Relaxed structures from a DFT study of these cases:
- an O vacancy with added H near the interface of amorphous La2O3 on amorphous SiO2
- an O vacancy near the interface of amorphous La2O3 on amorphous SiO2

They can include metastable forms and reference structures, such as a clean host or a free molecule. Learned potentials proposed many of the starting structures, and made any amorphous part.

A periodic cell (HLa36O123Si35, charge +3), relaxed in r2SCAN:
195
Lattice="11 0 0 0 11 0 0 0 26.0342" pbc="T T T"
Si 1.345 3.903 0.004
O 5.64 8.051 0.17
La 4.875 10.4 0.154
O 0.926 8.246 0.282
La 1.3 0.849 0.502
O 7.361 10.841 0.595
O 0.09 3.199 0.737
O 9.954 0.359 0.802
La 8.691 3.006 0.788
O 2.699 3.372 0.789
La 10.286 6.489 0.9
O 2.953 10.386 1.106
La 2.777 7.028 1.373
O 6.189 3.295 1.536
O 8.803 4.969 2.179
La 7.258 8.955 2.515
O 5.348 10.512 2.471
O 0.884 6.097 2.553
O 9.519 8.278 2.558
O 8.627 2.03 2.832
O 4.157 5.708 2.834
O 1.288 0.958 2.886
La 6.531 5.297 2.927
La 10.06 0.04 3.306
La 2.756 3.811 3.333
O 2.71 8.257 3.394
La 6.377 1.472 3.477
La 3.077 10.592 3.516
O 4.13 2.209 4.047
O 6.437 7.467 4.082
La 9.691 3.884 4.223
La 0.233 7.566 4.218
O 7.909 10.276 4.341
O 7.051 3.985 4.638
O 1.037 3.623 4.89
O 0.413 9.856 4.872
La 4.042 7.142 4.953
O 10.112 1.643 5.058
O 3.625 4.911 5.556
O 10.067 5.774 5.628
O 6.278 1.348 5.811
La 1.224 1.489 5.863
O 3.027 10.709 5.987
O 1.853 7.342 6.085
La 7.423 8.564 6.13
La 5.344 3.45 6.22
La 8.468 1.023 6.519
La 1.469 5.113 6.766
O 5.262 8.184 6.872
La 1.348 9.413 7.066
O 8.751 3.099 7.617
O 10.607 0.146 7.711
La 8.826 5.603 7.745
O 7.404 10.311 7.701
La 4.874 10.607 7.682
O 1.518 2.791 7.771
O 8.903 7.928 7.817
O 6.282 4.956 8.077
O 5.026 2.045 8.326
O 10.936 5.247 8.601
O 2.8 9.99 8.676
O 2.931 5.428 8.851
La 4.861 6.819 9.008
La 10.582 2.841 9.237
La 9.345 9.818 9.194
La 7.027 2.982 9.3
La 3.191 2.992 9.419
O 5.183 9.163 9.814
O 8.89 1.358 10.079
O 8.624 4.536 10.144
La 1.163 6.131 10.42
O 0.171 8.584 10.579
O 1.178 3.73 10.777
La 2.874 9.86 10.888
O 2.653 1.265 10.961
O 6.154 6.593 11.129
O 3.192 7.318 11.128
O 8.553 9.823 11.489
O 6.574 2.495 11.639
O 4.199 3.851 11.613
La 6.391 8.886 11.661
La 8.075 5.374 12.108
La 8.529 1.144 12.254
O 4.916 10.614 12.444
Si 5.433 3.242 12.498
La 2.022 2.628 12.602
O 10.641 6.242 12.645
La 4.256 6.149 12.729
La 10.332 8.767 12.706
O 10.992 1.536 13.067
O 1.608 9.805 13.14
O 8.86 3.377 13.287
O 6.048 4.516 13.284
O 1.932 5.062 13.316
O 4.685 2.136 13.487
O 8.208 7.598 13.474
Si 4.834 0.524 13.74
Si 0.536 5.65 13.858
O 5.656 7.795 13.9
O 9.573 10.709 14.15
Si 10.646 0.848 14.492
O 3.488 0.193 14.597
O 6.26 0.368 14.604
Si 7.088 7.756 14.623
Si 2.122 10.299 14.565
Si 9.458 3.511 14.752
O 10.684 4.592 14.793
O 0.889 6.934 14.884
O 0.989 0.277 15.27
O 9.989 2.095 15.409
O 3.483 6.457 15.362
O 2.451 8.991 15.496
O 7.329 9.092 15.557
O 8.197 4.042 15.709
O 7.234 6.541 15.743
Si 2.162 7.437 15.724
Si 6.818 10.562 15.889
O 5.463 4.618 16.056
Si 7.043 5.036 16.188
Si 4.102 5.396 16.444
O 8.031 0.382 16.672
O 2.871 4.349 16.753
O 5.569 10.532 16.947
O 2.046 7.268 17.349
O 4.405 6.212 17.812
O 0.977 2.744 17.89
O 7.267 4.938 17.907
Si 8.715 0.97 17.967
O 8.64 2.62 18.102
Si 2.355 3.639 18.078
O 10.338 0.686 18.228
Si 3.344 7.34 18.323
O 4.026 8.783 18.277
O 3.479 2.495 18.407
Si 5.152 9.906 18.353
Si 0.463 1.609 18.844
Si 7.956 3.856 18.784
O 6.494 9.338 19.076
O 4.428 0.107 19.23
O 7.97 0.501 19.317
O 1.952 4.554 19.344
Si 3.596 1.397 19.555
O 1.822 0.97 19.773
O 2.926 6.945 19.813
Si 7.592 10.07 20.011
O 9.006 9.29 20.199
O 8.082 3.912 20.339
O 10.955 2.104 20.467
Si 2.524 5.558 20.515
H 10.027 2.218 20.759
O 4.024 2.08 20.914
O 3.82 4.768 21.056
O 0.204 8.098 21.177
Si 0.982 0.924 21.334
O 0.063 10.673 21.259
Si 10.151 9.289 21.361
O 6.851 10.383 21.382
O 1.487 5.923 21.7
Si 4.379 3.443 21.758
O 5.964 3.584 21.799
Si 7.554 3.701 21.935
O 2.755 8.172 22.15
Si 1.281 7.469 22.247
O 8.167 2.282 22.423
O 1.838 1.469 22.498
O 8.044 4.958 22.751
O 9.427 9.392 22.76
Si 6.208 10.225 22.843
O 4.658 9.788 22.86
O 3.704 3.232 23.193
Si 3.811 8.47 23.341
O 6.29 0.681 23.533
O 4.864 7.299 23.669
O 0.761 7.774 23.728
O 7.037 9.155 23.71
Si 7.563 1.659 23.867
Si 2.611 2.175 23.85
O 8.739 7.132 23.889
Si 8.582 8.71 23.951
Si 8.16 5.652 24.245
O 8.745 0.798 24.555
O 1.449 3.022 24.562
O 0.902 10.382 24.625
O 3.002 8.762 24.717
O 7.023 2.846 24.762
O 3.439 1.275 24.854
O 6.665 5.845 24.874
Si 1.298 8.877 24.9
Si 5.381 6.83 25.176
O 9.117 4.955 25.277
O 9.068 9.258 25.38
La 4.906 3.569 25.824
O 4.313 5.808 25.802
O 1.279 5.474 25.872
Si 8.79 10.802 25.902

A periodic cell (HLa36O123Si35, charge +3), relaxed in r2SCAN:
195
Lattice="11 0 0 0 11 0 0 0 26.0342" pbc="T T T"
Si 1.305 3.877 0.047
La 4.859 10.386 0.128
O 5.643 8.043 0.205
O 0.905 8.199 0.296
La 1.287 0.828 0.487
O 7.355 10.809 0.629
O 9.944 0.337 0.815
La 8.665 2.974 0.781
O 0.06 3.216 0.838
O 2.673 3.343 0.813
La 10.271 6.453 0.894
O 2.944 10.376 1.099
La 2.759 7.002 1.364
O 6.127 3.254 1.563
O 8.761 4.961 2.175
La 7.245 8.93 2.486
O 5.331 10.493 2.47
O 0.86 6.067 2.569
O 9.511 8.28 2.576
O 8.604 2.01 2.843
O 1.292 0.945 2.907
La 6.498 5.263 2.908
O 4.127 5.708 2.867
La 10.051 0.023 3.296
La 2.744 3.803 3.316
O 2.675 8.241 3.388
La 6.361 1.445 3.456
La 3.065 10.559 3.497
O 4.14 2.247 4.102
O 6.425 7.45 4.075
La 9.696 3.879 4.179
La 0.227 7.566 4.205
O 7.902 10.264 4.338
O 7.05 3.967 4.64
O 1.036 3.62 4.878
La 4.035 7.137 4.941
O 0.414 9.86 4.883
O 10.119 1.642 5.045
O 3.62 4.921 5.578
O 10.071 5.758 5.619
O 6.256 1.301 5.818
La 1.233 1.485 5.819
O 3.043 10.697 5.977
O 1.847 7.346 6.09
La 7.43 8.553 6.091
La 5.326 3.423 6.173
La 8.463 1.02 6.481
La 1.464 5.113 6.735
O 5.275 8.179 6.872
La 1.36 9.418 7.056
O 8.763 3.087 7.613
La 4.897 10.623 7.63
O 10.604 0.147 7.719
La 8.841 5.598 7.71
O 7.424 10.306 7.685
O 1.539 2.784 7.752
O 8.911 7.92 7.789
O 6.289 4.965 8.088
O 5.038 2.04 8.312
O 10.946 5.232 8.586
O 2.829 9.982 8.672
O 2.947 5.45 8.847
La 4.889 6.825 8.973
La 10.602 2.829 9.206
La 9.337 9.813 9.155
La 7.034 2.992 9.262
La 3.216 3.021 9.373
O 5.214 9.177 9.826
O 8.902 1.358 10.077
O 8.649 4.532 10.134
La 1.186 6.136 10.38
O 0.141 8.525 10.562
O 1.215 3.729 10.758
O 2.73 1.281 10.94
La 2.976 9.883 10.863
O 6.197 6.595 11.115
O 3.214 7.342 11.146
O 8.59 9.834 11.495
O 6.621 2.545 11.623
O 4.234 3.875 11.606
La 6.436 8.881 11.654
La 8.08 5.385 12.06
La 8.511 1.135 12.216
O 5.038 10.662 12.446
Si 5.474 3.276 12.487
La 2.107 2.647 12.559
O 10.684 6.237 12.63
La 4.288 6.172 12.728
La 10.367 8.744 12.664
O 0.031 1.579 13.043
O 1.625 9.861 13.12
O 8.903 3.347 13.324
O 6.091 4.547 13.274
O 1.977 5.056 13.326
O 4.744 2.169 13.482
O 8.255 7.595 13.467
Si 4.917 0.561 13.747
Si 0.601 5.692 13.84
O 5.706 7.81 13.893
O 9.588 10.763 14.171
Si 10.759 0.79 14.396
Si 2.201 10.31 14.536
O 3.548 0.218 14.562
Si 7.138 7.781 14.621
O 6.307 0.421 14.652
Si 9.47 3.661 14.745
O 10.726 4.668 14.821
O 0.952 6.987 14.838
O 1.063 0.307 15.248
O 3.524 6.457 15.357
O 10.18 2.2 15.45
O 2.534 9.007 15.453
O 7.391 9.133 15.521
O 8.247 4.099 15.736
Si 2.223 7.458 15.709
O 7.287 6.583 15.759
Si 6.864 10.584 15.926
O 5.514 4.654 16.071
H 10.824 2.397 16.158
Si 7.08 5.093 16.244
Si 4.129 5.398 16.457
O 8.072 0.411 16.701
O 2.916 4.327 16.732
O 5.614 10.496 16.968
O 2.07 7.301 17.322
O 1.014 2.696 17.799
O 4.408 6.224 17.82
O 7.313 4.979 17.932
Si 8.714 0.979 18.043
O 8.568 2.633 18.109
Si 2.369 3.623 18.061
O 10.343 0.764 18.187
Si 3.347 7.356 18.334
O 4.034 8.796 18.297
Si 5.165 9.918 18.393
O 3.503 2.531 18.473
Si 7.905 3.852 18.837
Si 0.462 1.668 18.908
O 6.487 9.33 19.137
O 4.461 0.141 19.229
O 1.888 4.587 19.261
O 7.94 0.496 19.354
Si 3.555 1.382 19.598
O 1.865 0.927 19.743
O 2.89 6.942 19.802
Si 7.581 10.075 20.071
O 8.994 9.303 20.255
O 10.99 2.182 20.387
O 7.883 3.902 20.382
Si 2.451 5.546 20.475
O 4.016 2.052 20.966
O 3.731 4.728 21.012
O 0.227 8.164 21.186
Si 0.848 1.085 21.288
O 0.031 10.745 21.284
Si 10.173 9.358 21.389
O 6.831 10.404 21.438
O 1.412 5.919 21.655
Si 4.29 3.443 21.789
O 5.858 3.651 21.964
Si 7.46 3.667 21.993
Si 1.261 7.458 22.239
O 2.77 8.084 22.178
O 1.735 1.519 22.498
O 8.002 2.227 22.472
O 8.035 4.907 22.791
O 9.457 9.382 22.803
O 4.656 9.708 22.908
Si 6.2 10.157 22.889
O 3.566 3.285 23.212
Si 3.804 8.393 23.375
O 6.246 0.571 23.672
O 4.858 7.228 23.725
O 0.752 7.743 23.733
O 7.051 9.056 23.695
Si 2.505 2.177 23.836
Si 7.498 1.605 23.92
O 8.801 7.087 23.922
Si 8.607 8.666 23.96
Si 8.185 5.617 24.263
O 8.722 0.779 24.588
O 1.352 2.976 24.632
O 2.988 8.702 24.749
O 0.89 10.341 24.671
O 3.37 1.282 24.828
O 6.971 2.776 24.849
O 6.712 5.846 24.932
Si 1.283 8.832 24.912
Si 5.408 6.8 25.226
O 9.134 4.896 25.291
O 9.046 9.225 25.405
La 4.859 3.515 25.808
O 1.276 5.449 25.897
O 4.36 5.772 25.882
Si 8.778 10.772 25.917

A periodic cell (HLa36O123Si35, charge +3), relaxed in r2SCAN:
195
Lattice="11 0 0 0 11 0 0 0 26.0342" pbc="T T T"
Si 1.233 3.876 0.039
La 4.84 10.352 0.11
O 5.656 7.998 0.207
O 0.855 8.195 0.297
La 1.254 0.824 0.441
O 7.325 10.756 0.703
La 8.66 2.927 0.835
O 0 3.155 0.809
O 9.908 0.309 0.861
O 2.591 3.389 0.854
La 10.188 6.491 0.892
O 2.928 10.356 1.077
La 2.672 6.996 1.359
O 5.757 3.25 1.776
O 8.698 4.95 2.203
La 7.196 8.957 2.537
O 5.288 10.486 2.502
O 0.736 6.073 2.589
O 9.499 8.363 2.674
O 1.188 0.863 2.877
O 8.479 1.969 2.903
La 6.428 5.288 2.928
O 4.094 5.833 2.904
La 10.002 0.008 3.292
La 2.849 3.862 3.29
O 2.513 8.229 3.384
La 3.027 10.517 3.441
La 6.231 1.488 3.501
La 9.731 3.935 4.139
O 6.399 7.463 4.113
La 0.217 7.576 4.236
O 3.777 2.068 4.309
O 7.879 10.251 4.433
O 6.908 3.926 4.635
O 1.078 3.695 4.767
O 10.165 1.72 5.012
La 4.007 7.3 4.982
O 0.436 9.946 5.014
La 1.333 1.539 5.561
O 3.697 5.02 5.585
O 10.03 5.761 5.598
O 6.17 1.3 5.858
O 3.34 10.084 5.863
La 7.495 8.453 6.104
O 1.817 7.382 6.213
La 5.323 3.499 6.282
La 8.43 1.021 6.368
La 1.558 5.067 6.724
O 5.387 8.047 6.941
La 1.453 9.522 7.019
O 1.571 2.707 7.544
La 5.007 10.599 7.521
O 8.723 3.037 7.624
O 7.478 10.286 7.642
La 8.917 5.58 7.742
O 10.56 0.364 7.782
O 8.988 7.9 7.841
O 6.38 4.965 8.038
O 5.157 2.049 8.372
O 0.026 5.044 8.549
O 2.794 10.912 8.576
O 3.017 5.22 8.792
La 4.884 6.636 8.903
La 10.596 2.603 9.006
La 9.413 9.862 9.09
La 3.083 2.308 9.262
La 7.061 3.044 9.328
O 4.949 9.173 9.705
O 8.7 4.666 10.089
O 8.843 1.408 10.17
La 1.343 5.725 10.343
O 0.371 8.895 10.388
La 2.704 9.765 10.615
O 1.336 3.391 10.709
O 3.148 7.259 10.954
O 6.136 6.507 11.116
O 2.936 1.065 11.276
La 6.461 8.875 11.357
O 8.642 9.783 11.368
O 6.774 2.931 11.74
O 4.31 4.005 11.872
La 8.222 5.349 12.058
La 8.35 1.031 12.261
O 6.009 0.058 12.355
La 10.42 8.735 12.511
La 2.343 2.662 12.635
O 10.636 6.219 12.584
La 4.22 6.364 12.649
Si 5.55 3.361 12.652
O 1.693 9.677 12.915
O 2.012 5.215 13.03
O 8.156 7.631 13.247
O 0.092 2.013 13.341
O 8.902 3.353 13.336
O 4.923 2.175 13.586
O 5.609 8.152 13.57
Si 5.255 0.561 13.668
O 6.143 4.559 13.665
Si 0.648 5.697 13.738
O 9.933 10.71 13.902
O 3.824 10.912 14.037
Si 2.377 10.21 14.25
Si 10.155 3.122 14.261
Si 6.992 7.828 14.353
Si 10.894 0.808 14.512
O 0.025 4.437 14.602
O 0.918 6.957 14.798
O 6.38 0.451 14.857
O 1.385 0.341 14.956
Si 6.505 4.886 15.247
O 3.425 6.439 15.339
O 6.818 6.461 15.252
O 2.609 8.977 15.263
O 7.359 9.016 15.415
O 10.118 1.951 15.467
O 7.75 4.011 15.737
Si 2.183 7.493 15.671
Si 6.835 10.408 15.999
O 5.154 4.542 16.07
Si 3.898 5.416 16.543
H 7.871 3.651 16.626
O 8.087 0.078 16.827
O 2.617 4.476 16.871
O 5.55 10.241 16.959
O 2.055 7.525 17.285
O 4.303 6.322 17.818
Si 8.84 0.986 17.869
O 0.989 2.609 17.89
O 8.437 2.575 17.991
O 10.36 0.647 18.169
Si 2.248 3.585 18.172
O 3.524 2.629 18.408
Si 3.266 7.452 18.389
Si 5.176 9.963 18.5
O 4.048 8.837 18.607
Si 0.469 1.549 18.98
O 5.989 2.549 19.039
O 4.651 0.312 19.215
O 6.598 9.518 19.192
O 7.965 0.799 19.436
Si 4.531 1.901 19.409
Si 7.533 2.505 19.361
O 1.831 4.473 19.45
O 1.62 0.689 19.79
O 2.666 6.936 19.764
Si 7.61 10.272 20.178
O 9.061 9.615 20.292
O 10.872 2.134 20.409
O 7.976 3.491 20.512
Si 2.35 5.556 20.54
O 4.2 2.293 20.932
O 3.709 4.933 21.152
O 0.206 8.278 21.189
Si 0.874 1.08 21.251
Si 10.186 9.482 21.495
O 6.837 10.57 21.539
O 1.288 5.95 21.697
O 10.983 10.848 21.721
Si 4.339 3.632 21.849
Si 7.475 3.629 22.074
O 5.892 3.918 22.114
Si 1.193 7.496 22.229
O 2.728 8.057 22.18
O 1.798 1.619 22.433
O 7.804 2.157 22.652
O 9.342 9.25 22.816
O 8.179 4.819 22.859
O 4.625 9.668 22.872
Si 6.152 10.145 22.941
O 3.607 3.341 23.259
Si 3.759 8.369 23.367
O 4.805 7.207 23.747
O 0.693 7.776 23.733
O 6.985 9.006 23.714
Si 2.496 2.223 23.786
O 6.144 0.48 23.862
Si 8.533 8.605 24.015
Si 7.383 1.536 24.088
O 8.734 7.032 24.084
Si 8.14 5.541 24.321
O 1.348 3.019 24.622
O 8.662 0.729 24.663
O 2.946 8.709 24.743
O 0.833 10.344 24.712
O 3.323 1.33 24.836
O 6.615 5.732 24.902
Si 1.238 8.834 24.911
O 6.888 2.658 25.094
Si 5.364 6.759 25.233
O 9.044 4.845 25.409
O 8.994 9.182 25.454
La 4.748 3.503 25.811
O 1.157 5.453 25.933
O 4.29 5.774 25.916
Si 8.742 10.723 25.974

A periodic cell (HLa36O123Si35, charge +1), relaxed in r2SCAN:
195
Lattice="11 0 0 0 11 0 0 0 26.0342" pbc="T T T"
Si 1.325 3.919 0.044
La 4.865 10.435 0.084
O 5.643 8.089 0.268
O 0.883 8.226 0.334
La 1.3 0.879 0.457
O 7.36 10.847 0.595
O 9.934 0.434 0.8
La 8.675 2.998 0.765
O 0.069 3.274 0.837
O 2.677 3.359 0.827
La 10.28 6.47 0.908
O 2.972 10.44 1.088
La 2.769 7.057 1.375
O 6.063 3.282 1.549
O 8.764 4.979 2.182
La 7.233 8.995 2.488
O 5.346 10.556 2.453
O 0.873 6.111 2.585
O 9.499 8.302 2.575
O 8.58 2.047 2.844
La 6.462 5.333 2.809
O 1.271 0.943 2.904
O 4.1 5.758 2.903
La 10.044 0.052 3.275
La 2.735 3.846 3.312
La 6.325 1.541 3.427
O 2.692 8.296 3.392
La 3.102 10.614 3.48
O 6.403 7.492 4.042
O 4.024 2.184 4.099
La 9.638 3.916 4.203
La 0.203 7.588 4.215
O 7.917 10.267 4.375
O 6.959 4.056 4.563
O 1.007 3.675 4.848
O 0.356 9.874 4.896
O 10.127 1.664 5.028
La 4.026 7.163 4.952
O 3.61 4.933 5.586
O 10.004 5.795 5.632
La 1.27 1.508 5.735
O 6.324 1.429 5.758
O 3.029 10.685 6.003
O 1.819 7.353 6.08
La 7.461 8.512 6.087
La 5.35 3.484 6.207
La 8.469 0.99 6.449
La 1.463 5.117 6.742
O 5.309 8.157 6.864
La 1.33 9.43 7.062
O 8.771 3.074 7.598
O 7.418 10.288 7.648
O 1.572 2.763 7.684
La 4.894 10.53 7.695
O 10.624 0.19 7.766
La 8.84 5.591 7.786
O 8.93 7.919 7.831
O 6.298 4.928 8.081
O 5.073 1.989 8.318
O 10.954 5.197 8.595
O 2.866 9.775 8.661
O 2.946 5.394 8.835
La 4.883 6.799 9.027
La 10.631 2.728 9.136
La 9.334 9.823 9.188
La 7.064 2.938 9.286
La 3.227 2.958 9.349
O 5.276 9.104 9.803
O 8.934 1.327 10.07
O 8.613 4.524 10.157
La 1.211 6.05 10.412
O 0.218 8.604 10.581
O 1.206 3.653 10.711
O 2.664 1.19 10.855
La 2.846 9.765 10.883
O 6.189 6.55 11.144
O 3.241 7.256 11.128
O 4.262 3.788 11.524
O 8.572 9.813 11.488
O 6.638 2.428 11.628
La 6.42 8.84 11.695
La 8.095 5.315 12.14
La 8.6 1.123 12.266
Si 5.463 3.171 12.445
O 4.834 10.504 12.412
La 2.081 2.553 12.525
O 10.721 6.225 12.619
La 10.359 8.744 12.692
La 4.316 6.084 12.761
O 0.113 1.438 13.076
O 1.617 9.71 13.136
O 2.007 5.003 13.218
O 8.985 3.319 13.317
O 6.054 4.429 13.265
O 4.683 2.058 13.39
O 8.264 7.56 13.395
Si 4.798 0.449 13.69
Si 0.648 5.634 13.808
O 5.744 7.678 13.916
O 9.557 10.765 14.165
O 3.427 0.215 14.53
Si 10.727 0.797 14.516
O 6.188 0.251 14.551
Si 7.196 7.692 14.612
Si 2.154 10.199 14.559
Si 9.587 3.519 14.775
O 10.811 4.603 14.773
O 1.066 6.898 14.809
O 0.99 0.099 15.303
O 10.284 2.154 15.437
O 3.621 6.327 15.435
O 2.654 8.897 15.411
O 7.423 9.075 15.455
O 8.365 4.014 15.743
O 7.479 6.511 15.708
Si 2.32 7.358 15.71
Si 6.743 10.463 15.864
O 5.728 4.709 16.341
Si 7.347 5.084 16.416
Si 4.291 5.385 16.628
O 7.812 0.399 16.658
H 0.427 2.685 16.756
O 5.473 10.219 16.846
O 3.095 4.285 16.93
O 2.078 7.252 17.311
O 0.711 3.043 17.651
O 4.452 6.341 17.923
Si 8.219 1.124 18.023
O 7.867 5.135 17.983
Si 2.285 3.598 18.133
O 9.844 1.318 18.161
O 7.562 2.602 18.171
Si 3.291 7.392 18.39
O 3.867 8.876 18.447
Si 5.126 9.867 18.375
O 3.107 2.305 18.56
Si 10.451 2.646 18.877
Si 8.333 3.859 18.879
O 4.679 0.229 19.139
O 6.435 9.169 19.065
O 7.747 0.36 19.345
O 1.775 4.582 19.303
Si 3.601 1.264 19.715
O 2.762 6.943 19.821
Si 7.507 9.927 20.023
O 2.276 0.507 20.245
O 0.317 2.292 20.197
O 8.962 9.245 20.25
O 7.929 4.05 20.419
Si 2.357 5.547 20.506
O 4.282 2.158 20.872
O 3.66 4.762 21.017
Si 1 1.064 21.09
O 0.291 8.327 21.206
O 10.869 10.93 21.178
Si 10.166 9.48 21.34
O 6.733 10.168 21.407
O 1.329 5.971 21.686
Si 4.345 3.509 21.76
Si 7.476 3.803 21.953
O 5.865 3.883 22.066
Si 1.252 7.526 22.247
O 2.802 8.058 22.24
O 1.594 1.614 22.484
O 7.965 2.337 22.462
O 8.079 4.985 22.841
O 9.461 9.44 22.777
Si 6.213 10.115 22.906
O 4.662 9.703 23.081
O 3.571 3.278 23.16
Si 3.807 8.365 23.455
O 6.293 0.578 23.59
Si 2.448 2.208 23.752
O 4.869 7.207 23.805
O 0.74 7.788 23.75
O 7.085 9.062 23.763
Si 7.498 1.658 23.875
O 8.891 7.141 23.996
Si 8.666 8.719 23.96
Si 8.244 5.675 24.294
O 8.732 0.851 24.563
O 1.374 3.058 24.63
O 0.911 10.36 24.712
O 3.311 1.315 24.779
O 2.974 8.659 24.824
O 6.941 2.759 24.878
Si 1.271 8.844 24.944
O 6.798 5.934 25.018
O 9.176 4.917 25.317
Si 5.458 6.826 25.3
O 9.112 9.308 25.394
La 4.823 3.504 25.738
O 1.325 5.497 25.927
Si 8.788 10.843 25.886
O 4.449 5.777 25.987

A periodic cell (HLa36O123Si35, charge +1), relaxed in r2SCAN:
195
Lattice="11 0 0 0 11 0 0 0 26.0342" pbc="T T T"
Si 1.348 3.934 0.042
La 4.869 10.445 0.087
O 5.677 8.093 0.243
O 0.907 8.234 0.354
La 1.313 0.903 0.472
O 7.374 10.866 0.599
O 9.952 0.437 0.816
La 8.687 3.009 0.767
O 0.089 3.291 0.833
O 2.7 3.385 0.831
La 10.293 6.474 0.914
O 2.981 10.464 1.097
La 2.783 7.033 1.375
O 6.106 3.272 1.535
O 8.767 4.983 2.188
La 7.237 8.976 2.469
O 5.357 10.538 2.451
O 0.881 6.092 2.593
O 9.509 8.298 2.577
O 8.596 2.046 2.84
La 6.467 5.304 2.837
O 1.283 0.958 2.929
O 4.104 5.733 2.9
La 10.048 0.04 3.279
La 2.724 3.824 3.32
La 6.349 1.511 3.429
O 2.691 8.285 3.391
La 3.107 10.608 3.485
O 6.403 7.48 4.035
O 4.073 2.205 4.087
La 9.648 3.9 4.202
La 0.208 7.574 4.221
O 7.907 10.272 4.348
O 6.977 4.017 4.585
O 1.005 3.644 4.873
La 4.015 7.146 4.95
O 0.351 9.861 4.906
O 10.108 1.649 5.035
O 3.597 4.918 5.589
O 10.018 5.777 5.629
O 6.282 1.37 5.777
La 1.235 1.486 5.774
O 3.026 10.672 5.976
O 1.82 7.342 6.097
La 7.428 8.515 6.073
La 5.322 3.445 6.194
La 8.451 0.984 6.457
La 1.454 5.098 6.758
O 5.275 8.15 6.85
La 1.325 9.423 7.065
O 8.739 3.062 7.595
O 7.395 10.277 7.65
O 10.595 0.17 7.742
O 1.532 2.749 7.721
La 4.874 10.552 7.661
La 8.818 5.573 7.76
O 8.885 7.897 7.8
O 6.276 4.921 8.071
O 5.027 1.992 8.317
O 10.928 5.187 8.598
O 2.815 9.946 8.66
O 2.921 5.365 8.848
La 4.856 6.758 9.004
La 10.584 2.741 9.168
La 9.313 9.791 9.161
La 7.024 2.934 9.278
La 3.18 2.922 9.395
O 5.2 9.082 9.782
O 8.874 1.318 10.065
O 8.598 4.506 10.134
La 1.175 6.041 10.423
O 0.166 8.536 10.518
O 1.157 3.638 10.743
O 2.647 1.195 10.94
La 2.856 9.778 10.871
O 6.147 6.52 11.122
O 3.203 7.253 11.113
O 8.521 9.772 11.435
O 6.581 2.461 11.624
O 4.201 3.798 11.572
La 6.381 8.814 11.65
La 8.052 5.299 12.109
La 8.525 1.089 12.246
O 4.859 10.522 12.38
Si 5.414 3.179 12.475
La 2.008 2.551 12.584
La 10.321 8.706 12.646
O 10.681 6.203 12.654
La 4.255 6.084 12.755
O 0.015 1.401 13.019
O 1.593 9.645 13.091
O 1.978 5.014 13.225
O 8.866 3.326 13.272
O 6.008 4.435 13.307
O 4.652 2.05 13.419
O 8.217 7.536 13.395
Si 4.775 0.435 13.679
Si 0.601 5.584 13.836
O 5.691 7.694 13.901
O 9.533 10.623 14.065
O 3.4 0.143 14.491
O 6.168 0.242 14.547
Si 10.636 0.721 14.452
Si 2.102 10.155 14.518
Si 7.14 7.705 14.589
Si 9.524 3.425 14.719
O 10.784 4.462 14.712
O 0.989 6.797 14.912
O 0.932 0.069 15.222
O 10.003 1.991 15.321
O 3.588 6.322 15.438
O 2.558 8.857 15.401
O 7.38 9.055 15.47
O 8.336 4 15.738
O 7.398 6.511 15.714
Si 2.267 7.32 15.746
Si 6.729 10.466 15.861
O 5.671 4.657 16.331
Si 7.249 5.032 16.26
O 7.835 0.373 16.635
Si 4.24 5.384 16.639
O 5.473 10.26 16.862
O 3.072 4.32 16.985
O 2.105 7.244 17.362
O 0.785 3.086 17.746
O 4.517 6.379 17.893
Si 8.291 1.103 17.979
O 7.843 5.115 17.959
O 9.903 1.272 18.128
O 7.646 2.609 18.112
Si 2.264 3.597 18.191
Si 3.344 7.408 18.409
O 3.898 8.901 18.447
Si 5.149 9.9 18.393
H 7.609 5.916 18.453
O 3.206 2.355 18.588
Si 10.632 2.58 18.775
Si 8.495 3.732 18.917
O 6.474 9.182 19.057
O 4.731 0.247 19.186
O 7.776 0.385 19.318
O 1.91 4.607 19.413
Si 3.651 1.305 19.734
O 2.891 6.973 19.867
Si 7.535 9.963 20.019
O 0.3 2.255 20.225
O 8.983 9.264 20.249
O 2.326 0.538 20.254
O 7.955 4.07 20.388
Si 2.482 5.582 20.572
O 4.333 2.183 20.909
Si 1.038 1.066 21.1
O 3.799 4.839 21.116
O 0.274 8.284 21.218
O 10.944 10.894 21.199
Si 10.192 9.478 21.348
O 6.753 10.199 21.398
O 1.437 6.004 21.741
Si 4.416 3.524 21.803
Si 7.55 3.806 21.956
O 5.949 3.861 22.106
O 2.8 8.17 22.245
Si 1.281 7.555 22.27
O 1.636 1.616 22.498
O 8.063 2.348 22.454
O 8.168 5.008 22.806
O 9.474 9.464 22.779
Si 6.241 10.153 22.902
O 4.688 9.759 23.098
O 3.626 3.279 23.193
Si 3.817 8.427 23.459
O 6.343 0.62 23.57
Si 2.485 2.211 23.764
O 4.862 7.246 23.785
O 0.764 7.815 23.772
O 7.103 9.089 23.754
Si 7.555 1.684 23.868
O 8.909 7.164 23.989
Si 8.681 8.741 23.962
Si 8.268 5.694 24.274
O 8.769 0.869 24.577
O 1.407 3.068 24.633
O 0.916 10.38 24.743
O 3.339 1.319 24.801
O 2.996 8.703 24.84
O 6.992 2.798 24.853
O 6.795 5.938 24.939
Si 1.29 8.868 24.969
O 9.179 4.943 25.321
Si 5.471 6.839 25.267
O 9.122 9.32 25.401
La 4.856 3.512 25.736
O 1.338 5.512 25.92
Si 8.806 10.856 25.897
O 4.47 5.787 25.963
